formula	symmetry	system	method	remark	ionization potential (IP) [eV]
Nd₄Ni₃O₈	No. 139	(105) slab, top layer half a plane of Nd₂O, then Ni, from the bulk band edges	r2SCAN+U	4f levels left out	3.8
CdZn₂Te₃	No. 9	(101) slab, top layer Te, then CdZn₂Te, from the bulk band edges	r2SCAN+rVV10	-	5.4
SrZrF₆	No. 67	(111) slab, top layer F, then F and ZrF, from the bulk band edges	r2SCAN	-	9.4
Ga₂₇As₂₆N	No. 1	(101̄) slab, top layer Ga, then Ga₈As₉, from the bulk band edges	r2SCAN	-	5.1
Ca2CuZn2P3	P63/mmc	(10-12) surface, ending in half a plane of Ca over Cu (out of CuP2), 2 P (out of CuP2), Zn, half a plane of Ca and Zn, from the bulk band edges	HSE06	-	2.8
Ga₂GeS	No. 122	(101) slab, top layer half a plane of Ga, then S, Ga and S, from the bulk band edges	HSE06	-	5.1
Ag3BiTe3	R-3	(10-11) surface, ending in Te over Ag, from the bulk band edges	HSE06	-	5.3
InRhO3	Pnma	(100) surface, ending in 2 O over InO, from the bulk band edges	HSE06	-	5.8
Rb₂Co₃S₄	No. 72	(110) slab, top layer half a plane of Co, then 2 S and Rb, from the bulk band edges	r2SCAN	-	4.5
CaLa₂B₁₀O₁₉	No. 5	(100) slab, top layer B, then O, from the bulk band edges	HSE06	-	7.9
Sc₂TiO₅	No. 36	(010) slab, top layer O, then O and ScTi, from the bulk band edges	r2SCAN	-	7.8
RbCuO₂	No. 63	(010) slab, top layer Rb, then 2 O, from the bulk band edges	HSE06	-	4.4
monoclinic Ba₂BiSbO₆	-	(001) slab, top layer half a plane of Bi, then O, from the bulk band edges	HSE06	-	3.8
C₆H₈Ag₂N₄O₆S	No. 2	(100) slab, top layer H, then O (out of HO), H (out of HO) and O, from the bulk band edges	HSE06	-	6.4
SrZnAsF	P4/nmm	(100) surface, ending in SrZnAsF over SrZnAsF, from the bulk band edges	HSE06	-	3.9
α-Zn₃(PO₄)₂	No. 15	(001) slab, top layer ZnO, then O, from the bulk band edges	r2SCAN	-	8.4